First-principles data

Within r²SCAN on HSE06 geometries, the Mo_In-Al_In complex in bixbyite In2O3 in Ia-3 (charge +2, spin 1/2, on the In site with 6 O at a mean 2.18 Å and the In site with 6 O at a mean 2.19 Å, about C1 symmetry, nucleus: In with 6 O at 2.11 to 2.28 Å, 3.38 Å from the atom with the most spin) is found to have a quadrupolar coupling constant CQ of ¹¹⁵In of 133 MHz and a net unpaired spin inside the atomic Voronoi polyhedron of 0.013 electrons.